Computed values

A slab cut parallel to the (001) plane of Sc$_5$Si$_2$Te$_2$ (roughly 11 angstroms thick, using the ordered phase's crystallographic axes) was studied in DFT (PBEsol), where its unit-cell parameter a equals 7.222 Å, its lattice parameter b equals 14.18 Å, its mean NN distance equals 2.699 Å and its thickness d from the bottommost to the topmost atom equals 9.317 Å.
Hf substituting for Ni (14-fold site) in Ti3Ni4 in R-3 (1 in 16) was studied in r2SCAN meta-GGA, where its unit-cell parameter a equals 11.21 Å, its lattice parameter c equals 5.161 Å, its ⟨d$_{NN}$⟩ (dopant site, 14-fold coordination) equals 2.793 Å and its relative change in volume per atom equals 4.000 %.
Hf4O5 in I4/m was studied in r2SCAN meta-GGA, where its unit-cell parameter a equals 6.966 Å, its lattice parameter c equals 4.365 Å, its ρ equals 12.45 g/cm3, its mean NN distance equals 2.154 Å and its O–neighbour distance averaged over the 4 closest atoms equals 2.211 Å.
Within HSE06 hybrid DFT, Be on the N site in CN in Pnnm (on 1 of 16 sublattice sites) is found to have a unit-cell parameter a of 3.868 Å, a lattice parameter b of 5.344 Å, a lattice parameter c of 2.385 Å, a ⟨d$_{NN}$⟩ (dopant site, 3-fold coordination) of 1.689 Å and a relative change in volume per atom of 1.581 %.